Computed values

Ir3Zn5 (#139) was studied in r2SCAN, where its intraband plasma frequency equals 5.69 eV, its root-mean-square Fermi velocity equals 8.22 ×10⁵ m/s, its product of electrical resistivity ρ and carrier mean free path λ equals 12.9 ×10⁻¹⁶ Ω m², its plasma frequency along the direction where it is lowest equals 5.15 eV, its maximum plasma energy ħω_p equals 5.95 eV and its ρ0λ along the best axis equals 11.5 ×10⁻¹⁶ Ω m².

Within r2SCAN, YAu4In (Cmmm) is found to have an In 5p PDOS per atom integrated over occupied states of 2.4 and an occupied In 5p band centre relative to EF of -3.77 eV.

BaPtSb (#109) was studied in r²SCAN+rVV10, where its Bader partial charge averaged over Ba sites equals 1.32 e, its Bader partial charge averaged over Pt sites equals -1.07 e and its Bader partial charge averaged over Sb sites equals -0.25 e.

Within r2SCAN, FeNi3 (#123) is found to have a D(EF) of 1.15 per eV per atom.

Within r2SCAN, TiNi4Ir (#216) is found to have an E_form of -0.31 eV per atom.

JDF-L1 (Na2TiSi4O11·2H2O) was studied in r2SCAN, where its Pugh's ductility index (B/G) equals 1.87, its compressional wave velocity equals 6.08 km s⁻¹, its shear wave velocity equals 3.40 km s⁻¹, its average elastic wave velocity vm equals 3.78 km s⁻¹, its T_Debye equals 491 K and its minimum lattice contribution to the thermal conductivity equals 1.4 W m-1 K-1.

Within r2SCAN, BaPt2 (P6/mmm) is found to have a volume per atom of 25.9 A^3/atom.

Within r2SCAN, 6H-perovskite Ba3ZrIr2O9 is found to have an onset of interband transitions of 0.50 eV, a solar energy absorption of an opaque layer of 79 %, a visible light transmittance of a 10 nm film of 69 %, an energy width ΔE of the hyperbolic window of 0.00 eV and an average interband ε₂ between 800 and 2500 nm of 2.8.

Within r2SCAN, Na5PS4F2 (Amm2) is found to have a me*[100] of 0.57 m_e, an electron effective mass me* along the b direction of 1.2 m_e and a conduction-band effective mass along c of 4.7 m_e.

Within r2SCAN, Ba4Cu2O7 (P21/c) is found to have a Pugh's ductility index (B/G) of 2.10, a compressional wave velocity of 4.83 km s⁻¹, a shear wave velocity of 2.60 km s⁻¹, an average elastic wave velocity vm of 2.91 km s⁻¹, a T_Debye of 343 K and a minimum lattice contribution to the thermal conductivity of 0.88 W m-1 K-1.

LiSr2BiS4 (#74) was studied in r2SCAN, where its Li–S nearest-neighbor distance equals 2.79 Å, its Bi–S nearest-neighbor distance equals 2.82 Å and its Sr–S nearest-neighbor distance equals 2.95 Å.

Experiment gives ZnS (cubic, F-43m) a refractive index of 2.35 (at 633 nm, bulk). Experiment gives ZnS (phase not stated) an electronic permittivity of 5.2 (optical dielectric constant). Experiment gives ZnS (wurtzite, P63mc) a size of the birefringence of 0.02. Within r²SCAN shifted to the HSE06 gap, 24R-zinc sulfide is found to have a n(0) of 2.28, an ε∞ of 5.21, a refractive index at a wavelength of 589 nm of 2.37, a long-wavelength birefringence of 0.005, a birefringence at 589 nm of 0.005 and an Abbe number (νd) of 20.